First-principles data

Q: What does HSE06 give for Y3SbO7 [Cmcm]?
A: The computed least direct gap is 5.13 eV.

Task: estimate the HSE06 result for Sc2Sn2O7 [P21/m].
Answer: computed band gap 3.08 eV

Q: What does r²SCAN+D4 give for tellurite (tellurium dioxide)?
A: The magnetic moment is 0.00 μB per atom.

Task: estimate the r²SCAN+rVV10 result for Ga2TeSe [P-6m2].
Answer: density 5.25 g/cm³, energy above competing phases 32 meV/atom and cohesive energy 3.33 eV/atom